Computed values

DFT-r2SCAN gives interstitial Cu in Li3Zn4NbS8 (P2) a volume occupied by a single inserted Cu atom of 3.2 Å^3 and a change in the cell's net magnetic moment due to a single copper interstitial of 1 μB. In experiments on Mg2Ni (P6222), the density is 3.46 g/cm³ (Mg2Ni type). DFT-r2SCAN predicts that hexagonal Mg2Ni (P6222, No. 180) has a volumetric mass density of 3.55 g cm⁻³, an atomization energy per atom of 2.81 eV atom⁻¹ and an electronic DOS g(EF) of 0.467 per eV per atom. DFT-r2SCAN gives Zr2W3Re (R-3m, No. 166) a net magnetization of 0.0 μ_B/atom. r2SCANh gives AgMg23Cd7GaO32 (Cm) a theoretical VBM–CBM gap of 2.4 eV.